| Compound | Space group | System | Method | Remark | Result |
|---|---|---|---|---|---|
| HfO4Zr | Pc | substitutional manganese on the hafnium site (Mn_Hf), polar orthorhombic phase, Hf and Zr in alternate (001) planes, charge -2, spin 5/2, about C1 symmetry, nucleus: Mn with 6 O at 2.09 to 2.34 Å, part of the defect and with the most spin | DD-PBE0 on HSE06 geometries | not checked against measurements; the sign means little, as η is near 1 | quadrupole coupling eQVzz/h of ⁵⁵Mn -24.0 MHz |
| wurtzite GaN | P63mc | pair made of substitutional manganese on the gallium site and interstitial beryllium (Mn_Ga–Be_i), charge +2, spin 2, about Cs symmetry, nucleus: Mn with 4 N at 1.93 to 2.21 Å, part of the defect and with the most spin | HSE06 | not checked against measurements | quadrupole coupling eQVzz/h of ⁵⁵Mn 77.6 MHz; field-gradient asymmetry η 0.23 |
| tetragonal GeO2 | - | substitutional manganese on the germanium site (Mn_Ge), charge 0, spin 3/2, about D2h symmetry, nucleus: Mn with 6 O at 1.88 to 1.91 Å, part of the defect and with the most spin | r2SCAN on HSE06 geometries | not checked against measurements | quadrupole coupling eQVzz/h of ⁵⁵Mn -13.6 MHz |
| rutile TiO2 | P42/mnm | Mn on Ti's site, charge -2, spin 5/2, about D2h symmetry, nucleus: Mn with 6 O at 2.07 to 2.11 Å, part of the defect and with the most spin | r2SCAN on HSE06 geometries | not checked against measurements | quadrupole coupling eQVzz/h of ⁵⁵Mn 15.0 MHz |
| c-BN | - | substitutional manganese on the boron site (Mn_B), charge +1, spin 1/2, about D2d symmetry, nucleus: Mn with 4 N at 1.75 Å, part of the defect and with the most spin | r2SCAN on HSE06 geometries | not checked against measurements | quadrupole coupling eQVzz/h of ⁵⁵Mn 92.4 MHz |
| MgO | Fm-3m | substitutional manganese on the magnesium site (Mn_Mg), charge +2, spin 3/2, about Oh symmetry, nucleus: Mn with 6 O at 1.93 Å, part of the defect and with the most spin | PBEsol on HSE06 geometries | not checked against measurements | quadrupole coupling eQVzz/h of ⁵⁵Mn 0.00 MHz |